r2SCAN+rVV10 gives Cs₂BeHBr₃ (P2₁/c, no. 14) a net magnetic moment of 0.00 μB per atom.
r2SCAN+rVV10 gives Au₃NbTe₄ (P4̄3m, no. 215) a volume of 29.9 Å³ per atom.
r2SCAN, against HSE06's band edges predicts that an O monovacancy (V_O) in SrBe₃O₄ (P6̄2c, no. 190) has a defect's donor level, below the conduction-band bottom of 1.59 eV and a defect's deepest level, from the nearer band edge of 2.40 eV.
r2SCAN+rVV10 gives Ba₂CuSnO₅ (P4/mmm, no. 123) a density of 6.77 g/cm³, an energy above competing phases of 42 meV/atom and a cohesive energy of 5.15 eV/atom.